DFT results

With TASK, we obtain for substitutional indium (In_Hf) near the interface in an amorphous HfO2-on-In3GaZn2O8 stack, both layers amorphous (7-coordinated site (all O) in amorphous HfO2, 2.1 Å away from interface 2) (remark: one site in one model; shallow levels aren't counted) an energetically favored charge state with the Fermi level at the top of the valence band of amorphous In3GaZn2O8 of 1 e and a q(EF = E_CBM), a-In3GaZn2O8 of -1 e.
Calculations on interstitial O near the interface of amorphous Al2O3 on amorphous In3GaZn2O8 (2.2 Å into the amorphous Al2O3 from interface 1, bonded to 1 Al + 1 In + 1 O at charge +2, bonded to 2 Al + 1 In at charge -2) with DFT-HSE06 (remark: one site in one model; shallow levels aren't counted; the defect moves or rebonds away from this site; its depth differs with its charge) yield an energetically favored charge state with the Fermi level at the top of the valence band of amorphous In3GaZn2O8 of 1 e and a q(EF = E_CBM), a-In3GaZn2O8 of -2 e.